First-principles data

Task: estimate the rev-vdW-DF2 result for trigonal lithium hydride (Li<sub>4</sub>H<sub>3</sub>) [No. 164].
Answer: depth of a free layer's highest filled level below the vacuum's 4.29 eV, step in the vacuum level across a free layer 0.00 eV, computed excess of a free layer's band gap over the crystal's 0.00 eV, net moment of a free layer 0 μB per nm² and exfoliation energy 116.2 meV/Å²